- Cu₂SrAs₂ in #164, (0001) in-plane biaxial strain of -1.2%: r2SCAN a-axis lattice constant 4.005 Å, unit-cell parameter c 7.333 Å, density ρ 5.942 g/cc, average distance from each atom to its closest neighbor 2.537 Å, shortest bond length from Cu to its first coordination sphere 2.393 Å, maximum first-shell bond length around copper 2.438 Å
- Ga8Se7S in P3m1, -3.6% biaxial strain in the (0001) plane, other dimensions held: PBE+D3 directional harmonic mean hole mass ⟨1/m_h*⟩⁻¹ 0.295 m_e
- NaAlSi in P4/nmm, +1.5% biaxial strain in the (001) plane: PET-OMat-S (machine-learned potential) frequency of the lowest Γ-point optical mode (negative values denote imaginary frequencies) 108.6 1/cm
- L21 MnNi₂Ge, pressurized to 3 GPa: PBEsol total magnetic moment per atom 0.9 μB per atom